DFT results

Crystal & Case & Theory & Remark & Result \\
\hline
amorphous SiO2 with a surface Si-CH3 density of 4.1 nm⁻² & O atom (in O4Ru; bonded to Ru; one of 2 alike) of reacted RuO4 (turned into CH3O4Ru (with CH3 from the slab, on Si)), adsorbed at an areal density of 0.69/nm² & HSE06 ΔSCF on r2SCAN+rVV10 geometries & not checked against measurements; one small patch, and a learned potential made the glass; other products may be lower; less sure, as electrons probably drifted into a level that the hole pulls down & chemical shift ΔEb of the oxygen 1s binding energy relative to oxygen bonded to ruthenium in RuO4 vapour -2.24 eV \\
gas-phase dissociative electron attachment e⁻ + tfac → CH3C(O)CHCO⁻ + CF3 & parent molecule: the neutral radical of the trifluoroacetylacetonato ligand & ωB97M-V//ωB97X-D3(BJ) & not checked against measurements & thermochemical threshold at 0 K 0.54 eV \\
B1 lanthanum monoselenide & r2SCAN-relaxed structure & r2SCAN + Boltzmann transport with a constant mean free path & not checked against measurements; without dispersion, so weakly bound layers or chains may lie too far apart & orbital contribution to the transverse MR ratio (3-axis avg., B·λ = 100 T·nm) 0.21 %; orbital contribution to the transverse MR ratio (3-axis avg., B·λ = 1000 T·nm) 5.2 %; orbital magnetoresistance with field parallel to current (average of three axes, B times mean free path = 100 T nm) 0.16 %; orbital magnetoresistance with field parallel to current (average of three axes, B times mean free path = 1000 T nm) 2.1 % \\
low-density amorphous InGaZnO4 (4.75 g/cm³) & Ga atom (bonded to 4 O; 3.98 Å from the defect) at an O vacancy holding one H (charge -1; as H on metal; the missing O was bonded to 1 Ga and 2 Zn; nearest metals Ga at 1.8 Å, Zn at 2.3 Å, Zn at 2.7 Å, In at 3.1 Å and Ga at 3.8 Å) & HSE06 on r2SCAN geometries & such values missed their lab check; a learned potential made the glass; metals trap two of the electrons, and in HSE06 such forms are almost never as stable as charge +1 & ⁷¹Ga quadrupolar coupling constant C_Q 36.4 MHz \\
Si3N4 on (001) silicon & mean line of the regular Si atoms inside the Si in a stack & HSE06 ΔSCF & one small model of the interface & EB(Si 2p) relative to E_VBM(Si), calibrated to one measured peak 99.15 eV \\
gaseous SnCl & name: tin monochloride & binary-encounter-Bethe (BEB) theory on Hartree-Fock orbitals with an ωB97M-V threshold & not checked against measurements & Maxwellian electron-impact ionization rate coefficient at Te = 2 eV 8.2e-16 m³/s; Maxwellian electron-impact ionization rate coefficient at Te = 3 eV 4.3e-15 m³/s; Maxwellian electron-impact ionization rate coefficient at Te = 5 eV 2e-14 m³/s; Maxwellian electron-impact ionization rate coefficient at Te = 10 eV 7.6e-14 m³/s \\
hydroxylated monoclinic HfO2 (-111) facet with 2.3 terminal OH and 2.3 μ-OH groups per nm² & surface Hf atom (bonded to 6 O and H; 1.6 Å below the adsorbate-free surface's top heavy atom) beside reacted SiH3Cl (split into SiH3 (on Hf and O) and Cl (on Hf)), adsorbed at an areal density of 0.76/nm² & HSE06 ΔSCF on r2SCAN+rVV10 geometries & its lab check passed, but had no case like this; other products may be lower; less sure for a transition metal in a compound & XPS chemical shift of Hf 4f7/2 from the substrate component 0.20 eV \\
cyclo[CH(SiCl2)CHCHCHCH]* -> cyclo[CH(SiCl)CHCHCHCH]* + Cl* on Si-terminated CoSi2(111) & - & r2SCAN+rVV10//rev-vdW-DF2 & not checked against measurements & energy of reaction with all species adsorbed separately 0.08 eV \\
one added water molecule (whole or as two hydroxyls) in amorphous In-Zn oxide (In:Zn = 1:3) & averaged over sites neighbouring voids & HSE06 (relaxed in HSE06) & a learned potential made the glass; not checked against measurements, and a related check on crystals missed; the sites that gave a value needn't be typical & energy difference ΔE (two hydroxyls minus intact molecule) -0.43 eV \\
wurtzite CoO(0001) with 5.7 bridging OH per nm² (a model of cobalt's native oxide) & reaction BuSH → SBu* + H* (by S-H scission; BuSH = butanethiol), 1.40 nm² cell & r2SCAN+rVV10 & an unconfirmed saddle & dTS(H–O) of the bond formed in the reaction 2.55 Å; dTS(S–Co) of the bond formed in the reaction 2.43 Å; S–H separation at the saddle point for the bond that breaks 1.34 Å; minimum possible magnitude of the transition state's imaginary frequency 55 cm-1 \\
clean Ge0.875Sn0.125(001)-2×1, strained to the lattice of Ge (−1.9%) & reaction BH3(g) → BH2* + H* (dissociative adsorption) at the two atoms of one dimer (bare Ge and bare Ge), 2.56 nm² cell & RPBE//r2SCAN+rVV10 & not checked against measurements; one random arrangement of the alloy; other bonds change too & E(product) − E(separated reactants) -0.81 eV \\
intact H2 molecule in the interstitial space of amorphous In–Ga–Zn oxide (In/Ga/Zn = 2/2/1) & mean over positions adjacent to cavities, electron chemical potential at the CBM, measured from H2 gas & DFT-HSE06 & a learned potential made the glass; not checked against measurements & defect formation energy for undissociated H2 at charge 0 0.21 eV \\